Formula  Space group  Theory  Range-separation parameter of the model dielectric function [Å⁻¹]
Sc2WO6  P321  a fit to the RPA's screening (on r2SCAN's bands)  1.42
PZT 75/25 (Pb4Zr3TiO12)  Pm  a fit to the RPA's screening (on r2SCAN's bands)  1.36
BeGaAl2GeN5  C2221  a fit to the RPA's screening (on r2SCAN's bands)  1.42
phosphorus trioxide (P2O3)  P21  a fit to the RPA's screening (on r2SCAN's bands)  1.25
YSiTe3  P21/c  a fit to the RPA's screening (on r2SCAN's bands)  1.20
B2AsP  I-42d  a fit to the RPA's screening (on r2SCAN's bands)  1.39
InAgBa2Te4  I-42m  a fit to the RPA's screening (on r2SCAN's bands)  1.20
carbon dioxide phase V  -  a fit to the RPA's screening (on r2SCAN's bands)  1.59
Zn5Te4Se  P3m1  a fit to the RPA's screening (on r2SCAN's bands)  1.18
Si3CO4  Cmcm  a fit to the RPA's screening (on r2SCAN's bands)  1.38
lanthanum silver oxysulfide (LaAgOS)  P4/nmm  a fit to the RPA's screening (on r2SCAN's bands)  1.38
Tm7P3S6  P-31m  a fit to the RPA's screening (on r2SCAN's bands)  1.26
LiPtRhO4  P4122  a fit to the RPA's screening (on r2SCAN's bands)  1.39
Sn2RbCsP2  P3m1  a fit to the RPA's screening (on r2SCAN's bands)  1.13
LiSr2CuAs2  Pmmn  a fit to the RPA's screening (on r2SCAN's bands)  1.21
W3TeS5  P321  a fit to the RPA's screening (on r2SCAN's bands)  1.35
BiTeO4  Cc  a fit to the RPA's screening (on r2SCAN's bands)  1.35
Ga2Cu2Li4Cs4Se5S3  C2  a fit to the RPA's screening (on r2SCAN's bands)  1.20
BeGe3N3F5  P-31m  a fit to the RPA's screening (on r2SCAN's bands)  1.29
double perovskite tricalcium tungstate  -  a fit to the RPA's screening (on r2SCAN's bands)  1.41
AgBa2Li2AsTe2  P63/mmc  a fit to the RPA's screening (on r2SCAN's bands)  1.15
Ca2WTeO8  Pnc2  a fit to the RPA's screening (on r2SCAN's bands)  1.39
Tl3KF4  P4/nmm  a fit to the RPA's screening (on r2SCAN's bands)  1.23
AlBO3  C2/c  a fit to the RPA's screening (on r2SCAN's bands)  1.58
Al23SnB8N32  P1  a fit to the RPA's screening (on r2SCAN's bands)  1.38
scheelite-type rubidium perrhenate  -  a fit to the RPA's screening (on r2SCAN's bands)  1.33
silver metaborate (AgBO2)  Cc  a fit to the RPA's screening (on r2SCAN's bands)  1.33
Ta3TiHg3TlO14  R-3m  a fit to the RPA's screening (on r2SCAN's bands)  1.38
InScNa2Se4  P2/m  a fit to the RPA's screening (on r2SCAN's bands)  1.19
GaBe2LiSe4  I-4  a fit to the RPA's screening (on r2SCAN's bands)  1.22
NbSn2LuO6  R3  a fit to the RPA's screening (on r2SCAN's bands)  1.24
silicon ditelluride (SiTe2)  Ibam  a fit to the RPA's screening (on r2SCAN's bands)  1.13